tantalum mononitride in P-62m, #189, vacancy-mediated migration of scandium, on the Ta sublattice, in a pair with one Ta vacancy; RPBE on r2SCAN geometries (remark: not checked against measurements; activation energies built on it missed their lab check); migration barrier (within the (001) plane): 3.67 eV; upper bound on the migration barrier (in all three dimensions): 3.84 eV; top of the highest hop in which the guest moves (above the lowest guest-vacancy pair): 2.33 eV
perovskite BaTiO3 with 1 In for Ti and 1 Ta for Ti in 8 formula units, lowest arrangement found, stress-free, space group Cm, pseudocubic axes a ≤ b ≤ c; r2SCAN+rVV10 (remark: this method missed its lab check; the cell is polar, so this may be a frozen ferroelectric's response); soft-mode frequency along a: 108 cm-1; soft-mode frequency along b: 108 cm-1; soft-mode frequency along c: 169 cm-1; soft-mode share of the ionic permittivity along a: 0.09; soft-mode share of the ionic permittivity along b: 0.09; soft-mode share of the ionic permittivity along c: 0.27
amorphous phase of GeS2, reaction S-S + CH3OH → S-OCH3 + H-S of one molecule with one S-S bond, at one 2.05 Å bond picked as typical, with the attacked S bonded to 1 S and 1 Ge, and the leaving S to 1 S and 1 Ge at an angle of 93° to the bond, in the product; r2SCAN+rVV10 (remark: a learned potential made the glass); Bader charge of the attacked S: 0.28 e; Bader charge of the leaving S: -0.31 e; Bader charge of the molecule's O: -1.09 e; Bader charge of the transferred H: 0.00 e
S diffusion into the Sc-terminated ScSi(010) surface, lattice constants c < a < b, 1.7 S atoms/nm², from the most stable on-surface site down to the most stable site within 2.15 Å of the surface; rev-vdW-DF2 + harmonic transition-state theory (remark: not checked against measurements; run without spin, though it may be magnetic; a whole plane shifted sideways, so it may depend on the slab's size; a lower route may have been missed; the saddle leads to a state with a displaced host atom); log10 of the rate constant in s⁻¹ (200 °C): -28.7; log10 of the rate constant in s⁻¹ (300 °C): -21.6; log10 of the rate constant in s⁻¹ (400 °C): -16.6
amorphous HfO2 on single-layer WSe2, W atom (bonded to 5 Se at 2.47 to 2.54 Å; 3.0 Å from the defect's centre; 2.9 Å into the monolayer WSe2 from the other interface) at a Se vacancy with added 2 F (charge -2; 1.2 Å into the monolayer WSe2 from the interface) in a stack; r2SCAN ΔSCF on HSE06+D3(BJ) geometries (remark: atoms' shifts narrowly missed their lab check; one small model of the interface); core-level W 4f binding-energy shift (relative to the same atom without the defect): -1.27 eV
amorphous Ga-Zn oxide (Ga:Zn = 1:2), Zn atom (bonded to 4 O at 1.92 to 2.22 Å), defect-free, quenched sample 6; HSE06 on r2SCAN geometries (remark: such values missed their lab check; a learned potential made the glass); quadrupole coupling C_Q of ⁶⁷Zn: 26.7 MHz
Ga2O3 (amorphous), O atom (neighbours Ga at 1.82 Å (which has 4 O), Ga at 1.85 Å (3 O), Ga at 2.18 Å (5 O); 2.17 Å from the defect) at an O vacancy with one H 3.4 Å away (charge 0; as H on metal; the missing O was bonded to 3 Ga; the metals nearest to the vacant site are Ga at 2.2 Å, Ga at 2.4 Å, Ga at 2.6 Å, Ga at 3.1 Å and Ga at 3.3 Å); r²SCAN (remark: not checked against measurements; a learned potential made the glass; this form is never the stable one in HSE06); isotropic ¹⁷O hyperfine coupling: -48.4 MHz; principal ¹⁷O hyperfine value (smallest in size): -37.3 MHz; principal ¹⁷O hyperfine value (middle in size): -38.3 MHz; principal ¹⁷O hyperfine value (largest in size): -69.5 MHz
2H-aluminum nitride, mercury-on-aluminum substitution, charge +1, spin 1, about Cs symmetry, nucleus: Al with 4 N at 1.87 to 1.92 Å, 1.92 Å from the atom with the most spin; DD-PBE0 on HSE06 geometries (remark: the isotropic part lacks core polarization); isotropic ²⁷Al hyperfine coupling a: -9.32 MHz; axial ²⁷Al hyperfine coupling b (A∥ = a + 2b): 0.54 MHz
amorphous Al2O3 with 7.2 HCl nm⁻² adsorbed on the clean surface, surface area of 1.11 nm² per cell; r2SCAN+rVV10 (remark: a rebuilt layer, which a real surface needn't reach; from a provisional projection; one patch of a glass that a learned potential made); mean ICOHP of the intact back bonds to O before the modification (lifted surface Al bonded to 2 Cl of the added atoms): -6.46 eV; mean ICOHP of the intact back bonds to O after the modification (lifted surface Al bonded to 2 Cl of the added atoms): -4.95 eV
Si-Si bond of the silicon cluster model SiH3-SiH3 undergoing oxidation by HO2⁻ in aqueous solution, stepwise oxidation mechanism, +1 explicit H2O, 1 M etchant; ωB97M-V/C-PCM//B3LYP-D4 (remark: this method missed its lab check; in ωB97M-V/SMD it lies below a neighboring minimum, so is no barrier from that side; with so few waters the separated reactants lie too high, so the etchant seems too reactive); Gibbs energy of the first transition state relative to the separated reactants (Si-O forms, 25 °C): 16.1 kJ/mol
tetragonal rutile stannic oxide, complex of a nitrogen-on-oxygen substitution and a nitrogen-on-oxygen substitution, charge -1, Cs but nearly C2h symmetry, atom: the defect's N with the shorter distance to its nearest Sn, with 3 Sn as neighbours; r²SCAN; single-atom (Einstein) wavenumber (stiffest axis, with all other atoms held): 794 cm-1; single-atom (Einstein) wavenumber (middle axis, with all other atoms held): 641 cm-1; single-atom (Einstein) wavenumber (softest axis, with all other atoms held): 283 cm-1
one Al adatom on strained Au(111) (εxx = εyy = +3%); transition-state theory on PBEsol with r2SCAN+rVV10's prefactor (remark: not checked against measurements; the adatom is metastable, as it's lower once it enters or rearranges the surface; the prefactor is assumed, and may be tenfold off; only a scale, as the barrier is under 3 kT); rate per path of exchange with a surface atom (400 °C): 5.1e+11 s⁻¹
single Al adatom at an Ni-substituted B-type step of Al(111), with every second edge atom replaced by Ni; transition-state theory on PBEsol with r2SCAN+rVV10's prefactor (remark: the same calculation in r2SCAN+rVV10 missed its lab check on barriers; a lower route may have been missed; the adatom is metastable, as it's lower once it enters or rearranges the surface; probably depends on the cell's size; the clean slab's structure differs between functionals; the added element's arrangement is assumed; only a scale, as the barrier is under 3 kT); rate per path of descending the step by exchange (25 °C): 1.2e+12 s⁻¹; rate per path of descending the step by exchange (100 °C): 1.4e+12 s⁻¹; rate per path of descending the step by exchange (250 °C): 1.9e+12 s⁻¹; rate per path of descending the step by exchange (400 °C): 2.2e+12 s⁻¹
a shorted capacitor of wurtzite Al0.67Sc0.33N (0001) between Pt(111) electrodes, 8 cation planes thick, ordered alloy with zigzag chains of the rarer cation, fcc Pt strained to fit the film, abrupt single-domain model, with Ta in place of the metal of the electrode's first plane at its top interface, polarized away from the top interface; HSE06 band edges on the r2SCAN+rVV10 line-up (remark: this method missed its lab check; an electrode reconstructed); electron barrier (interface that the polarization points away from): 1.14 eV; electron barrier (interface that the polarization points toward): 2.61 eV; hole barrier (interface that the polarization points away from): 3.18 eV; hole barrier (interface that the polarization points toward): 1.71 eV
baddeleyite (zirconium dioxide), complex of a chlorine-on-oxygen substitution and a calcium-on-zirconium substitution, charge 0, spin 1/2, on the O site with 3 Zr at a mean 2.09 Å, about C1 symmetry, nucleus: Zr with 7 O at 2.06 to 2.24 Å, 2.22 Å from the atom with the most spin; DD-PBE0 on HSE06 geometries (remark: this charge is never the stable one; the isotropic part lacks core polarization); axial ⁹¹Zr hyperfine coupling b (A∥ = a + 2b): -0.84 MHz
H-covered AlN(000-1) surface, neutral Ga atom on Al's site, H-covered to 0.75 monolayer, 1.00 nm² periodic surface cell; HSE06-D3(BJ)//r2SCAN+rVV10 (remark: r2SCAN+rVV10 missed its lab check); segregation energy from the sixth atomic layer to the second atomic layer (negative if favourable): -0.09 eV; segregation energy from the sixth atomic layer to the fourth atomic layer (negative if favourable): -0.01 eV
Pt monomer on bare MgO(100); r2SCAN+rVV10; distance to the nearest O atom (at its lowest site): 1.95 Å; height above the clean surface's outermost atom (at its lowest site): 1.91 Å; Bader charge (at its lowest site): -0.40 e; magnitude of its Hirshfeld spin moment (at its lowest site): 0.00 μB
As dangling bond backed by one each of As, Ga and In, with a NH2 group added, near the interface of Al2O3 on As-terminated In0.5Ga0.5As(001), interface 1 (Al2O3 on the upper As-terminated In0.5Ga0.5As(001) face), 0.9 Å into the In0.5Ga0.5As; HSE06 (remark: one site in one model; shallow levels aren't counted; a lower structure may be missing; the passivant also bonds to other atoms; its depth differs with its charge); stable charge across the gap of In0.5Ga0.5As: 0.00 e
amorphous Ga-Zn-O with Ga:Zn = 1:1, O atom (bonded to 1 Ga and 2 Zn; 3.56 Å from the defect) at interstitial H (charge -1; as a hydroxyl; nearest metals Ga at 2.5 Å, Ga at 2.6 Å, Zn at 2.6 Å, Zn at 2.9 Å and Zn at 3.4 Å); HSE06 on r2SCAN geometries (remark: such values missed their lab check; a learned potential made the glass; metals trap two of the electrons; includes a lasting rearrangement of the glass); quadrupole coupling C_Q of ¹⁷O: 5.31 MHz
gaseous NbEtF4, name: ethyltetrafluoroniobium; G0W0@ωB97X-D3(BJ)//ωB97X-D3(BJ) (remark: not checked against measurements); binding energy of occupied level 1 (counted from the highest, with levels of like energy grouped): 10.9 eV; binding energy of occupied level 2 (counted from the highest, with levels of like energy grouped): 13.5 eV; binding energy of occupied level 3 (counted from the highest, with levels of like energy grouped): 13.9 eV; binding energy of occupied level 4 (counted from the highest, with levels of like energy grouped): 14.7 eV; binding energy of occupied level 5 (counted from the highest, with levels of like energy grouped): 14.9 eV; binding energy of occupied level 6 (counted from the highest, with levels of like energy grouped): 15.4 eV
hafnium monocarbide in Fm-3m, #225, vacancy-mediated migration of silicon, on the Hf sublattice, in a pair with one Hf vacancy; PBEsol on r2SCAN geometries (remark: not checked against measurements; a lower path may be missing; activation energies built on it missed their lab check); migration barrier (in all three dimensions): 4.19 eV; top of the highest hop in which the guest moves (above the lowest guest-vacancy pair): 1.89 eV
TiSi2 in Fddd, Be migration by the vacancy mechanism, on Si's site, paired with a vacancy of Si, axes a < b < c; RPBE on r2SCAN geometries (remark: not checked against measurements; activation energies built on it missed their lab check); migration barrier (in all three dimensions): 0.67 eV; top of the highest hop in which the guest moves (above the lowest guest-vacancy pair): 0.67 eV
In2O3 (Ia-3) with Hf on 1.56% of the In sites (4.8×10²⁰ cm⁻³), periodic array of neutral dopants, site beside 6 O, at the undoped r2SCAN lattice, site symmetry 2, no spin-orbit coupling; LAK on r2SCAN geometries (remark: the same calculation in HSE06 missed its lab check; another form is close in energy, and other methods may prefer it); rise of the absorption edge (undoped host with as many electrons in rigid bands): 0.821 eV; optical effective mass (undoped host with as many electrons in rigid bands): 0.335 m_e; unscreened plasma energy (undoped host with as many electrons in rigid bands): 1.40 eV
cubic yttria, complex of an oxygen vacancy and an aluminum-on-yttrium substitution, charge +1, spin 1/2, on the Y site with 6 O at a mean 2.28 Å, about C1 symmetry, nucleus: O with 4 Y at 2.20 to 2.36 Å, 6.09 Å from the atom with the most spin; HSE06; net p spin on the atom (in its PAW sphere): 0.006 electrons
zircon-type hafnium orthosilicate, fluorine-on-oxygen substitution, total spin moment of 1 μB in the 0 charge state and 0 μB in the -1 charge state; HISS (remark: one charge is never the lowest (negative U)); mass-weighted displacement ΔQ between the charge states (0/-1): 2.51 amu^½ Å; largest displacement of an atom between the charge states (0/-1): 0.19 Å
α-quartz SiO2(10-10) with 7.6 vicinal silanols per nm², after replacing 2.3 OH per nm² by Cl, surface area of 1.31 nm² per cell; HSE06//r2SCAN+rVV10; highest occupied level of the slab's upper half (relative to vacuum): -9.14 eV; lowest unoccupied level of the slab's upper half (relative to vacuum): -1.18 eV
reaction of TiBr2Cl2 with HCl to form TiBrCl3 and HBr in the gas phase; transition-state theory with Eckart tunneling on PW6B95-D3(BJ)//ωB97X-D3(BJ) (remark: the same calculation in ωB97M-V missed its lab check on rates); log10 of the rate constant in cm³ molecule⁻¹ s⁻¹ (100 °C, high-pressure limit): -20.8; log10 of the rate constant in cm³ molecule⁻¹ s⁻¹ (200 °C, high-pressure limit): -19.1; log10 of the rate constant in cm³ molecule⁻¹ s⁻¹ (300 °C, high-pressure limit): -18.0; log10 of the rate constant in cm³ molecule⁻¹ s⁻¹ (400 °C, high-pressure limit): -17.1
chlorine-passivated Si0.5Ge0.5(100)-2×1 surface with a single Cl bonded to every dimer atom, etch step (*Si)GeCl3 + *Si-Cl → *Si-*Si + GeCl4(g), where the two that stay were already bonded before the step (GeCl4 leaving, with a neighbour's Cl; once the site has reacted with 2 HCl), scission of the 2.45 Å bond at the Ge with starting bonds Ge-Cl 2.15, 2.16, 2.16 Å and Ge-Si 2.45 Å, in-plane cell area 1.22 nm²; RPBE//r2SCAN+rVV10 (remark: r2SCAN+rVV10 missed its lab check on barriers; a higher saddle may lie on the way; includes the strain of a crowded layer; may include the relief of strain in an etched pit; one random arrangement of the alloy; the saddle covers only part of the step); reverse barrier (from the adsorbed products): 0.07 eV
bare β-Si3N4 (0001) surface, Ge atom (bonded to 4 H) of intact adsorbed GeH4, adsorption density 0.67 nm⁻²; HSE06 ΔSCF on r2SCAN+rVV10 geometries (remark: its lab check passed, but had no case like this; the surface is metastable, as it has a lower form; a 3p hole stands in for the 3d one; at best metastable, as a reacted form is lower); core-level Ge 3d5/2 binding energy (from the vacuum level of the adsorbate-free surface, calibrated to one measured line): 36.73 eV
ZnTe (F-43m) with Al on 1.56% of the Zn sites (2.8×10²⁰ cm⁻³), periodic array of neutral dopants, at the undoped r2SCAN+rVV10 lattice, no spin-orbit coupling; TASK on r2SCAN geometries (remark: the same calculation in HSE06 missed its lab check); rise of the absorption edge (undoped host with as many electrons in rigid bands): 0.432 eV; optical effective mass (undoped host with as many electrons in rigid bands): 0.251 m_e; unscreened plasma energy (undoped host with as many electrons in rigid bands): 1.24 eV
H/Ge(001)-(2×1), H-covered everywhere but the reaction site, reaction SiCl4(g) → SiCl3* + Cl* (dissociative adsorption; SiCl3 goes to the Ge atom and Cl to the Sn atom) at neighbouring atoms of two dimers in one row (bare Ge and bare Sn), A = 2.56 nm² per surface cell; HSE06-D3(BJ)//r2SCAN+rVV10 (remark: not checked against measurements); adsorption energy before reaction (negative if bound): -0.65 eV; reaction energy (from the separated reactants to the product): -2.07 eV
SnSSe stacked AbC AcB on a SnSe2 layer, its S side down and Se side up (S-Sn-Se), stacking written from the bottom layer up, anion sites capitalized, lattice mismatch fully accommodated by strain; optB86b-vdW (remark: not checked against measurements; sensitive to the choice of valence shells); interlayer spacing between the facing atomic planes: 2.924 Å